DFT results

ZnNi(CN)4 in No. 119 was studied in DFT-r2SCAN, where its theoretical band gap equals 2.58 eV.

Within r2SCAN+rVV10, Li2Ti6O13 in No. 12 is found to have a magnetic moment of 0.00 μB per atom.

Within DFT-r2SCAN, Rb3GeF7 in No. 127 is found to have a density of 4.06 g/cm³, an energy above competing phases of -2 meV/atom and a cohesive energy of 4.10 eV/atom.

Within DFT-r2SCAN, LaY2Ag3 in No. 164 is found to have a phonon-limited resistivity at 300 K of 31.6 μΩ cm.

Within DFT-r2SCAN, NaSrNi2N2 in No. 123 is found to have a formation energy of -0.34 eV per atom.

Within DFT-r2SCAN, PbLaO2Cl in No. 63 is found to have an electronic permittivity by r2SCAN of 4.56.

Ca3In4N3 in No. 139 was studied in r2SCAN+rVV10, where its density equals 5.49 g/cm³, its energy above competing phases equals 81 meV/atom, its cohesive energy equals 3.77 eV/atom and its states at Fermi level equals 0.17 per eV per atom.

K3PdF5 in No. 62 was studied in DFT-r2SCAN, where its electronic permittivity by r2SCAN equals 2.20.

CsTlBi2S4 in No. 10 was studied in G0W0 from r2SCAN (with r2SCAN's spin-orbit coupling added), where its theoretical least direct gap by G0W0 with spin-orbit coupling equals 1.23 eV and its theoretical excess of the least direct gap over the band gap by G0W0 with spin-orbit coupling equals 0.00 eV.

Within DFT-r2SCAN, YBC in No. 12 is found to have a formation energy of -0.58 eV per atom.

Rb2UZrO6 in No. 225 was studied in DFT (LDA), where its theoretical band gap equals 2.13 eV.

Within DFT-r2SCAN, Li7Ir2Pb in Cmmm is found to have a volume of 16.0 Å³ per atom.

Within DFT-r2SCAN, K2CN2 in Cmc21 is found to have a density of 2.02 g/cm³ and a cohesive energy of 4.35 eV/atom.

LiScRhGe in No. 216 was studied in PBEsol with the coupling to phonons, where its Sommerfeld coefficient γ equals 9.96 mJ/(mol K²).

Tc6Sn2Sb3As9 in No. 5 was studied in r2SCAN+rVV10, where its density equals 8.61 g/cm³, its energy above competing phases equals 2 meV/atom and its cohesive energy equals 4.40 eV/atom.

SrAuTeF in Cmme was studied in r2SCAN+rVV10, where its density equals 7.72 g/cm³ and its cohesive energy equals 4.37 eV/atom.

Within DFT-r2SCAN, W2Re5SiB2 in P4/mbm is found to have a volume of 12.7 Å³ per atom.

CuGaF6 in No. 148 was studied in DFT-r2SCAN, where its formation energy equals -2.26 eV per atom.

Ti2Sn in Pnma (no spin) was studied in DFT-r2SCAN, where its theoretical band gap equals 0.00 eV.

RbKCu4Si2 in No. 187 was studied in DFT-r2SCAN, where its phonon-limited resistivity at 300 K along the best direction equals 14.09 μΩ cm, its ratio of the highest to the lowest resistivity by direction equals 257.58, its phonon-limited resistivity at 77 K by Ziman's formula in r2SCAN equals 4.09 μΩ cm, its rise of the phonon-limited resistivity with temperature at 300 K in r2SCAN equals 0.35 % per K, its Drude lifetime of the electrons at 300 K in r2SCAN equals 8.8 fs and its plasma energy in r2SCAN equals 5.12 eV.

Within DFT-r2SCAN, BAsO4 in No. 218 (remark: without LO-TO splitting) is found to have a highest zone-center phonon of 1105 cm⁻¹.

Within r2SCAN+rVV10, ZrSe2S in No. 11 is found to have a density-of-states mass of the electrons of 1.16 mₑ, an electron mass in the lightest direction of 0.12 mₑ, an electron mass in the heaviest direction of 4.85 mₑ, an electrons' distance to the next band at their edge of 0.30 eV, a density-of-states mass of the holes of 3.80 mₑ and a hole mass in the lightest direction of 0.53 mₑ.

TaO2I in No. 63 was studied in optB86b-vdW, where its formation energy equals -2.25 eV per atom.

LuRh2In in No. 225 was studied in r2SCAN+rVV10, where its volume equals 17.1 Å³ per atom.

Within DFT-r2SCAN, Ge2SeS in No. 26 is found to have a theoretical Kane energy of the transition across the least direct gap of 0.21 eV.

Y2Ge3 in No. 71 was studied in DFT-r2SCAN, where its density equals 6.02 g/cm³, its energy above competing phases equals 13 meV/atom and its states at Fermi level equals 0.32 per eV per atom.

Ge3N4 in I-43d was studied in DFT-PBEsol, where its hole mass in the heaviest direction equals 1.84 mₑ, its density-of-states mass of the holes equals 23.38 mₑ, its holes' distance to the next band at their edge equals 0.62 eV and its holes' least distance to the next band, among the states near their edge equals 0.00 eV.

CuInSi2As4 in No. 82 was studied in DFT-HSE06, where its theoretical band gap equals 1.37 eV.

Within DFT-r2SCAN, Sc2Mo3O12 in No. 230 is found to have a density of 3.34 g/cm³, an energy above competing phases of 51 meV/atom and a cohesive energy of 6.09 eV/atom.

Within DFT-r2SCAN, Lu5Ge3 in No. 193 is found to have a magnetic moment of 0.00 μB per atom.

rhombohedral NaAsF6 in R-3 was studied in DFT-r2SCAN, where its electronic permittivity equals 1.85, its lowest optical vibration equals 83 cm⁻¹, its highest vibration at Γ, with the longitudinal shift equals 745 cm⁻¹ and its frequency of Na with the other atoms held equals 199 cm⁻¹.

Within DFT-HSE06, CeZr2O6 in No. 29 is found to have a theoretical least direct gap of 3.54 eV.